First-principles data

Calculations on Pt2PdTe3 in Cmc21 (-1% (001) biaxial strain) with DFT-PBE yield an average DOS within approximately ±0.4 eV of the Fermi level of 0.538 states/eV per atom and an average in-plane normal stress (+ tensile, − compressive) of -1.602 GPa.

Calculations on Co2Ir in I4/mcm with DFT-PBE yield an average DOS within approximately ±0.4 eV of the Fermi level of 1.387 states/eV per atom, a spin polarization near E_F of -36.85 % and a largest single-site spin moment (m_max) of 1.731 μ_B.

With DFT (LDA), we obtain for GeSi3C3Sn in Pm (uniaxial [001] strain of +1.5%, laterally clamped) an average DOS within approximately ±0.4 eV of the Fermi level of 0.102 states/eV per atom, a strain-induced change in total energy of 2.965 meV/atom and a uniaxial stress σ (positive in tension) of 4.614 GPa.

Calculations on Cu2MgO3 in P4mm (external pressure of 3 GPa) with rev-vdW-DF2 (remark: doubtful) yield an average DOS within approximately ±0.4 eV of the Fermi level of 0.318 states/eV per atom.

With vdW-DF, we obtain for VAsCl in Amm2 an average DOS within approximately ±0.4 eV of the Fermi level of 0.661 states/eV per atom and a largest single-site spin moment (m_max) of 1.728 μ_B.

With SCAN, we obtain for ordered TiSi0.625Ge0.375 in Pm (biaxially strained by +2% in the (001) plane, cell otherwise fixed) an average DOS within approximately ±0.4 eV of the Fermi level of 0.540 states/eV per atom.

Calculations on Ni3La in R-3m (biaxially strained by +1% in the (0001) plane, cell otherwise fixed) with DFT-PBEsol (remark: doubtful) yield an average DOS within approximately ±0.4 eV of the Fermi level of 0.843 states/eV per atom.

With DFT (LDA), we obtain for ReW3Te8 in P-6m2 (external pressure of 1.5 GPa) (remark: doubtful) an average DOS within approximately ±0.4 eV of the Fermi level of 0.295 states/eV per atom.